When Pd2TlTe (Pmma) is calculated with r²SCAN+rVV10, the volume is 21.3 Å³ per atom. When RuAl$_{2}$ (I4/mmm, tetragonal) is calculated with RPA on RPBE's orbitals, for r²SCAN's lowest face, the surface energy by the RPA is 1.87 J/m². When a neutral oxygen vacancy defect (VO) in SrGe$_{2}$O$_{5}$ (Cmce, orthorhombic) is calculated with DFT-r2SCAN, the change of the net moment by a vacancy is 0.00 μB. When cubic NbN is calculated with DFT-r2SCAN, the density is 8.27 g/cm³, the energy above competing phases is 231 meV/atom, the cohesive energy is 6.72 eV/atom and the states at Fermi level is 0.43 per eV per atom. When it is measured, the density is 8.43 g/cm³ (B1 (NaCl)) and the cohesive energy is 7.405 eV per atom (NaCl type). When La2PdGe (P21/m) is calculated with DFT-r2SCAN, the volume is 27.0 Å³ per atom. We ran DFT-r2SCAN on NaSbO$_{2}$ (C2/c, monoclinic) and found that its shear modulus is 22 GPa and its Young's modulus is 55 GPa. We ran DFT-HSE06 on La$_{12}$Ga$_{20}$O$_{47}$Te (P1, triclinic) and found that its net moment is 0.00 μB per atom. We ran DFT-r2SCAN on Nb$_{3}$Cu$_{2}$ (I4/mmm, tetragonal) and found that its shear modulus is 60 GPa and its Young's modulus is 161 GPa. We ran r²SCAN+rVV10 on NiBi2 (C2/m) and found that its elongation of the equilibrium shape is 2.07, its flatness of the equilibrium shape is 1.134, its share of the equilibrium shape on its main form of face is 27 %, its mean surface energy of the equilibrium shape is 0.51 J/m², its formation energy of a 5 nm particle is 0.105 eV per atom and its sphericity of the equilibrium shape is 0.86. When Sm$_{2}$Co$_{2}$Cl (R$\bar{3}$m, rhombohedral) is calculated with DFT-r2SCAN, the density is 6.95 g/cm³, the energy above competing phases is -36 meV/atom and the states at Fermi level is 0.62 per eV per atom. When ZnP$_{4}$O$_{11}$ (P$\bar{1}$, triclinic) is calculated with DFT-r2SCAN, the net moment is 0.00 μB per atom. We ran DFT-r2SCAN on YAu$_{3}$ (Pmmn, orthorhombic) and found that its energy of formation is -0.76 eV per atom. We ran DFT-r2SCAN on the (331) face of ordered In$_{0.25}$Al$_{0.75}$P (P$\bar{4}$3m, cubic) (remark: may be polar) and found that its surface energy is 1.16 J/m². We ran DFT-r2SCAN on Zr$_{8}$Ga$_{4}$CN$_{3}$ (P$\bar{3}$m1, trigonal) and found that its volume is 16.3 Å³ per atom. When Sr$_{2}$H$_{3}$I (P$\bar{3}$m1, trigonal) is calculated with DFT-HSE06, the computed band gap is 3.00 eV. We ran DFT-r2SCAN on a neutral oxygen vacancy defect (VO) in M-GdTaO$_{4}$ and found that its change of the net moment by a vacancy is 0.00 μB. We ran DD-RSH-CAM with spin-orbit coupling on Ba6La2Al4O15 (Cc) and found that its computed band gap is 6.81 eV. When Ti$_{2}$C (P4$_{2}$/mnm, tetragonal) is calculated with DFT-r2SCAN, the volume is 13.1 Å³ per atom. When TiNbCu (P4/nmm, tetragonal) is calculated with r²SCAN, for its lowest face, the surface energy is 2.01 J/m² and the work function is 4.51 eV. When orthorhombic CaVO$_{3}$ (Pnma, orthorhombic) is calculated with r²SCAN+U+rVV10, the largest atomic moment is 0.75 μB, the magnetisation is 0.00 T and the lead of parallel spins over the best other order is -35 meV per magnetic atom. We ran DFT-r2SCAN on Ni3Sn-type La$_{3}$Al and found that its elongation of the equilibrium shape is 1.11, its flatness of the equilibrium shape is 1, its share of the equilibrium shape on its main form of face is 33 %, its mean surface energy of the equilibrium shape is 0.841 J/m², its formation energy of a 5 nm particle is -0.054 eV per atom and its sphericity of the equilibrium shape is 0.95. When BaCdTl$_{3}$ (I4mm, tetragonal) is calculated with DFT-r2SCAN, the volume is 31.9 Å³ per atom. We ran r²SCAN+U on LiNbO3-type MnTiO$_{3}$ (elements: metals) and found that its energy of the cheapest swap of two unlike atoms is 0.63 eV. We ran DFT-r2SCAN on a neutral In vacancy in Dy2InSe (P63/mmc) (In-rich) and found that its defect formation energy is 2.26 eV.